{"formula": "Au2CuSn3", "sg": "C2/m", "case": "+1% (001) biaxial strain", "xc": "DFT-LDA", "density of states within about 0.4 eV of the Fermi level [states/eV per atom]": 0.389}
{"formula": "Sn2OH2", "sg": "C2/m", "case": "+1.5% (010) biaxial strain", "xc": "HSE06@PBE", "calculated smallest direct gap [eV]": 0.788}
{"formula": "3R-MoS2", "sg": "R3m", "experimental value": "MoS2 (phase not stated): Young's modulus 270 GPa (ultrathin 2D layer)", "xc": "DFT-LDA", "shear modulus (Hill average) [GPa]": 49.64, "Young's modulus (Hill average) [GPa]": 119.6, "elastic constant C11 [GPa]": 248.3, "elastic constant C12 [GPa]": 63.65, "elastic constant C13 [GPa]": 19.30}
{"formula": "Cs2FCl", "sg": "R-3m", "xc": "revPBE+D3(BJ)", "remark": "doubtful", "hole mass (harmonic mean over directions) [m_e]": 2.885}
{"formula": "GeBi2Se2Te2", "case": "isolated sheet", "xc": "rev-vdW-DF2", "energy of formation [eV/atom]": -0.2}
{"formula": "Cr3Si-type Nb3Pt", "xc": "optB88-vdW", "density of states within about 0.2 eV of the Fermi level [states/eV per atom]": 1.255}
{"formula": "In2Te3", "case": "isolated sheet, lattice fixed to that of Sb2Te3", "xc": "HSE06 hybrid DFT", "electron affinity [eV]": 3.7}
{"formula": "AgS3", "sg": "Im-3m", "xc": "PET-OMat-S (machine-learned potential)", "shear modulus (Hill average) [GPa]": 28.70, "Young's modulus (Hill average) [GPa]": 74.86, "elastic constant C11 [GPa]": 103.3, "elastic constant C12 [GPa]": 43.78, "elastic constant C44 [GPa]": 28.03, "Poisson's ratio (Hill average)": 0.304}
{"formula": "HfTaAlC", "sg": "P-3m1", "xc": "GGA-PBEsol", "energy of formation [eV/atom]": -0.7}
{"formula": "Ag5CuSn2", "sg": "Pmm2", "case": "+2.25% shear strain between [010] and [100]", "xc": "GGA-PBE", "mean distance to the nearest neighbour [Å]": 2.918, "shortest distance from Ag to its first shell of neighbours [Å]": 2.893, "longest distance from Ag to its first shell of neighbours [Å]": 3.075}
{"formula": "Bi2Sb4Se3Te6", "case": "isolated sheet, biaxially strained in plane by +2%", "xc": "GGA-PBE", "mean distance to the nearest neighbour [Å]": 3.021, "height between the outermost atoms [Å]": 7.093, "shortest distance from Se to its first shell of neighbours [Å]": 3.062, "longest distance from Se to its first shell of neighbours [Å]": 3.121}
{"formula": "RbKAu6S4", "sg": "Cm", "case": "-2.25% uniaxial strain along [001]", "xc": "GGA-PBE", "lattice constant a [Å]": 20.67, "lattice constant b [Å]": 4.453, "lattice constant c [Å]": 8.319, "density [g/cm³]": 6.848, "mean distance to the nearest neighbour [Å]": 2.497, "shortest distance from K to its first shell of neighbours [Å]": 3.277}